DFT results

the gas-phase dissociation TiCl2(NEt2)⁻ → TiCl(NEt2)⁻ (rearranged) + Cl | ωB97M-V//ωB97X-D3(BJ) (remark: not checked against measurements) | dissociation energy at 0 K 5.44 eV
aqueous cleavage of the Si-H bond of Si(SiH3)(CH3)(OH)-H (a cluster model of silicon with carbon) by F⁻, 3 further explicit waters, etchant at 1 mol/L, associative path | DLPNO-CCSD(T)/CBS//B3LYP-D4 plus ωB97M-V/SMD solvation (remark: this method missed its lab check; the change with temperature is unreliable) | log₁₀(k_TST/s⁻¹) per bond (80 °C, [etchant] = 1 M) -2.6
acac adlayer on Co/Si-terminated CoSi₂(110), 1.62 nm² cell, acac: acetylacetonate | RPBE//rev-vdW-DF2 (remark: not checked against measurements; the surface itself rearranges) | mean formation energy per adsorbate at 4.9 per nm², referenced to CH₄(g), H₂O(g) and H₂(g) 7.52 eV
MoI3 adsorbed on Mo/Si-terminated tetragonal MoSi2(110) | rev-vdW-DF2 | adsorption-induced change in zero-point energy 0.03 eV | Bader net charge Q_ads -0.81 e | ΔΦ (after minus before adsorption) at one adsorbate per 1.25 nm² 0.29 eV | maximum harmonic vibrational wavenumber of the adsorbate 265 cm-1
O vacancy near the amorphous HfO₂/amorphous InGaZnO₄ interface, 1.0 Å into the amorphous InGaZnO4 from interface 1, total charge +1, reaction: H in the O vacancy → the vacancy + H on a nearby anion | r2SCAN (remark: one path at one site in one model; may include a change elsewhere in the stack; the products have a lower arrangement; only H's modes are counted; not checked against measurements) | zero-point energy contribution to the forward reaction barrier for hydrogen (¹H) -0.067 eV | zero-point energy contribution to the forward reaction barrier for deuterium -0.047 eV | zero-point vibrational energy correction to the reverse activation barrier, ordinary hydrogen (¹H) -0.197 eV | ZPE(transition state) − ZPE(final state) for deuterium -0.139 eV | ZPE correction to ΔE_rxn with ordinary hydrogen (protium) 0.130 eV | ΔZPE of reaction for D 0.092 eV
gaseous P(iPr)Cl2, name: dichloro(isopropyl)phosphine | ωB97M-V without VV10//ωB97X-D3(BJ) (remark: not checked against measurements) | orientationally averaged static electronic polarizability 13.7 Å³
hydroxylated monoclinic HfO₂ (-111) facet with 2.3 terminal OH and 2.3 μ-OH groups per nm², O atom (in Br2HHfO; bonded to H and Hf) of the adsorbed product of the step O-HfBr3* + H2O → O-HfBr2(OH)* + HBr (earlier: HfBr4 binds at O-H and loses Br as HBr), coverage 0.76 per nm² | r2SCAN ΔSCF on r2SCAN+rVV10 geometries (remark: not checked against measurements; the product may have lower forms) | XPS chemical shift of O 1s vs. O bonded to 2 H in H₂O(g) -3.27 eV | initial-state contribution to the oxygen 1s chemical shift from oxygen with 2 bonded hydrogen neighbours in H₂O vapour -0.21 eV | O 1s BE shift due to final-state effects, referenced to O with 2 bonded H neighbors in H₂O vapor -3.06 eV
gas-phase reaction P(NEtMe)3 + H2O → P(NEtMe)2(OH) + HNEtMe | transition-state theory on ωB97M(2)//PBE0-D3(BJ) (remark: not checked against measurements; the barrier from the reactants' complex may be much higher) | log10 of the pseudo-first-order rate constant in s⁻¹ at 100 Pa of co-reactant and 200 °C -13.1 | log10 of the pseudo-first-order rate constant in s⁻¹ at 100 Pa of co-reactant and 300 °C -10.5 | log10 of the pseudo-first-order rate constant in s⁻¹ at 100 Pa of co-reactant and 400 °C -8.7
a-Si₂N₂O with mixed termination (1.7 NH₂ + 3.4 OH + 3.4 NH per nm²), reaction O-H* + HfCl4 → O-HfCl3* + HCl at a full inhibitor layer of (dimethylamino)trimethylsilane (bound by SiMe3(NMe2) + H* → SiC3H9* + C2H7N; 2.5 per nm²), less one molecule per cell,, 1.18 nm² cell, gas at 10 Pa | transition-state theory on HSE06-D3(BJ)//r2SCAN+rVV10 (remark: not checked against measurements; its edge-sharing tetrahedra may be unusually reactive; no saddle was found; one patch of a glass that a learned potential made; the products lie above the transition state; the slab has a lower form; with estimated vibrations) | decadic logarithm of the reaction probability per incident molecule at 250 °C 0.0
aqueous reaction Si(NH₂)F₂-NH₂ + F⁻ (Si–N cleavage, SiN_x cluster model), 3 further explicit waters, etchant at 1 mol/L, associative path | LC-ωPBE-D3(BJ)/SMD//B3LYP-D4 (remark: this method missed its lab check) | Gibbs energy of the seventh transition state relative to the separated reactants (Si-N breaks, 25 °C) 10.8 kJ/mol | Gibbs free energy of the product complex relative to the separated reactants at 25 °C -56.9 kJ mol⁻¹
wurtzite beryllium oxide, H interstitial defect complexed with a vacancy on the O sublattice (Hᵢ–V_O), in its lowest form at each charge | r2SCAN (remark: not checked against measurements) | lowest diagonal component of the elastic dipole tensor in its principal axes, for charge state -1 and a Fermi level at the valence band edge (positive if it swells the crystal) 2.1 eV | middle of the three eigenvalues of the elastic dipole P, charge state q = -1, Fermi level pinned at the VBM, P > 0 for expansion 4.9 eV | largest elastic dipole eigenvalue at charge -1, Fermi energy at the valence-band maximum (positive if the lattice expands) 7.7 eV
Ge(100)-(2×1), with one H on each dimer atom, etch step (*Ge)2(*GeH)GeH + CF3(g) → (*Ge)2(*GeH)Ge• + CHF3(g) (CF3• taking H), 1.28 nm² cell | r2SCAN+rVV10 | change in perpendicular dipole moment per cell from the starting surface to the end of the step (positive towards the vacuum, any evolved gas removed) -0.02 e Å